First-principles data

Q: What does DFT-r2SCAN give for Ti12CuSn3 in Pmmm?
A: The n(Sn 5p) per atom summed over filled states is 3.3 and the band center ε_5p − E_F of occupied Sn states is -3.13 eV.

Q: What does DFT-r2SCAN give for delta-LaB3O6?
A: The n(La 5d) per atom summed over filled states is 1.0, the La 5d-band center vs. VBM (occupied states) is -2.69 eV, the n(La 4f) per atom summed over filled states is 0.2, the La 4f-band center vs. VBM (occupied states) is -1.74 eV, the n(B 2p) per atom summed over filled states is 1.1 and the B 2p-band center vs. VBM (occupied states) is -5.74 eV.

Q: What does DFT-r2SCAN give for monoclinic HfTiC in C2/m, No. 12?
A: The n(Hf 5d) per atom summed over filled states is 3.0, the band center ε_5d − E_F of occupied Hf states is -2.58 eV, the n(Ti 3d) per atom summed over filled states is 2.7, the band center ε_3d − E_F of occupied Ti states is -2.02 eV, the n(C 2p) per atom summed over filled states is 3.4 and the band center ε_2p − E_F of occupied C states is -3.66 eV.

Q: What does DFT-r2SCAN give for monoclinic Y8IrAu2 in C2/m, No. 12?
A: The n(Y 4d) per atom summed over filled states is 2.1, the band center ε_4d − E_F of occupied Y states is -1.56 eV, the n(Ir 5d) per atom summed over filled states is 8.0, the band center ε_5d − E_F of occupied Ir states is -2.79 eV, the n(Au 5d) per atom summed over filled states is 9.5 and the band center ε_5d − E_F of occupied Au states is -5.04 eV.